First-principles data

compound, symmetry, method, result
monoclinic Na2SnTeO6, "P2_1/c, monoclinic", r2SCAN meta-GGA, Te-site Vzz -1.17 ×10²¹ V/m²; tellurium electric field gradient (EFG) asymmetry parameter 0.82
tetragonal Y2MgAg5, "I4/mmm, tetragonal", r2SCAN meta-GGA, Y-site Vzz -1.75 ×10²¹ V/m²; yttrium electric field gradient (EFG) asymmetry parameter 0.00; Mg-site Vzz -0.38 ×10²¹ V/m²; magnesium electric field gradient (EFG) asymmetry parameter 0.00; Mg NQCC (absolute value) 1.83 MHz; maximum magnesium nuclear quadrupole resonance (NQR) frequency 0.550 MHz
orthorhombic Y3Pt4Al4, "Immm, orthorhombic", r2SCAN meta-GGA, Al-site Vzz 1.38 ×10²¹ V/m²; aluminum electric field gradient (EFG) asymmetry parameter 0.27; Al NQCC (absolute value) 4.89 MHz; maximum aluminum nuclear quadrupole resonance (NQR) frequency 1.45 MHz
tetragonal TbMn4Al8, "I4/mmm, tetragonal", r2SCAN meta-GGA, Mn-site Vzz -3.09 ×10²¹ V/m²; manganese electric field gradient (EFG) asymmetry parameter 0.47; Mn NQCC (absolute value) 24.7 MHz; maximum manganese nuclear quadrupole resonance (NQR) frequency 7.11 MHz
rhombohedral Y8Ga3Te4Se, "R-3m, rhombohedral", r2SCAN+rVV10, Ga-site Vzz 6.81 ×10²¹ V/m²; gallium electric field gradient (EFG) asymmetry parameter 0.49; Ga NQCC (absolute value) 28.2 MHz; maximum gallium nuclear quadrupole resonance (NQR) frequency 14.6 MHz; Se-site Vzz 3.08 ×10²¹ V/m²; selenium electric field gradient (EFG) asymmetry parameter 0.00
orthorhombic TaCuZnGa, "Pmmm, orthorhombic", r2SCAN meta-GGA, Ta-site Vzz 5.01 ×10²¹ V/m²; tantalum electric field gradient (EFG) asymmetry parameter 0.18; Ta NQCC (absolute value) 384 MHz; maximum tantalum nuclear quadrupole resonance (NQR) frequency 82.0 MHz; Cu-site Vzz 4.09 ×10²¹ V/m²; copper electric field gradient (EFG) asymmetry parameter 0.15
CrMn3Ni12, P4/mmm, r2SCAN meta-GGA, Cr-site Vzz 1.75 ×10²¹ V/m²; chromium electric field gradient (EFG) asymmetry parameter 0.00; Cr NQCC (absolute value) 6.34 MHz; maximum chromium nuclear quadrupole resonance (NQR) frequency 3.17 MHz
CaZnGa2Al, I-4m2, r2SCAN meta-GGA, Al-site Vzz -1.58 ×10²¹ V/m²; aluminum electric field gradient (EFG) asymmetry parameter 0.00; Al NQCC (absolute value) 5.60 MHz; maximum aluminum nuclear quadrupole resonance (NQR) frequency 1.68 MHz
monoclinic Na2HTeSO5F3, "P2_1/c, monoclinic", r2SCAN meta-GGA, H-site Vzz 3.04 ×10²¹ V/m²; hydrogen electric field gradient (EFG) asymmetry parameter 0.09; H NQCC (absolute value) 0.210 MHz; maximum hydrogen nuclear quadrupole resonance (NQR) frequency 0.162 MHz; Te-site Vzz -51.8 ×10²¹ V/m²; tellurium electric field gradient (EFG) asymmetry parameter 0.05
orthorhombic Ba2NiSi3, "Fmmm, orthorhombic", r2SCAN meta-GGA, Ni-site Vzz 4.76 ×10²¹ V/m²; nickel electric field gradient (EFG) asymmetry parameter 0.12; Ni NQCC (absolute value) 18.7 MHz; maximum nickel nuclear quadrupole resonance (NQR) frequency 9.35 MHz
monoclinic C13H16O3Si, "Cc, monoclinic", r2SCAN+rVV10, Si-site Vzz 1.92 ×10²¹ V/m²; silicon electric field gradient (EFG) asymmetry parameter 0.16
hexagonal Sc2Al, "P6_3/mmc, hexagonal", r2SCAN meta-GGA, Al-site Vzz 0.80 ×10²¹ V/m²; aluminum electric field gradient (EFG) asymmetry parameter 0.00; Al NQCC (absolute value) 2.84 MHz; maximum aluminum nuclear quadrupole resonance (NQR) frequency 0.851 MHz
B20 RhSi, "P2_13, cubic", r2SCAN meta-GGA, Rh-site Vzz 2.27 ×10²¹ V/m²; rhodium electric field gradient (EFG) asymmetry parameter 0.00; Si-site Vzz -1.29 ×10²¹ V/m²; silicon electric field gradient (EFG) asymmetry parameter 0.00
monoclinic KNaBe2F6, "C2/c, monoclinic", r2SCAN meta-GGA, K-site Vzz 1.27 ×10²¹ V/m²; potassium electric field gradient (EFG) asymmetry parameter 0.24; K NQCC (absolute value) 1.86 MHz; maximum potassium nuclear quadrupole resonance (NQR) frequency 0.937 MHz; Na-site Vzz 1.11 ×10²¹ V/m²; sodium electric field gradient (EFG) asymmetry parameter 0.12
monoclinic Ba2SbAs, "Cm, monoclinic", r2SCAN+rVV10, Sb-site Vzz 44.0 ×10²¹ V/m²; antimony electric field gradient (EFG) asymmetry parameter 0.01; Sb NQCC (absolute value) 577 MHz; maximum antimony nuclear quadrupole resonance (NQR) frequency 173 MHz; As-site Vzz 28.1 ×10²¹ V/m²; arsenic electric field gradient (EFG) asymmetry parameter 0.01
monoclinic Ni2IrZn, "Cm, monoclinic", r2SCAN meta-GGA, Zn-site Vzz -3.08 ×10²¹ V/m²; zinc electric field gradient (EFG) asymmetry parameter 0.93; Zn NQCC (absolute value) 9.10 MHz; maximum zinc nuclear quadrupole resonance (NQR) frequency 2.43 MHz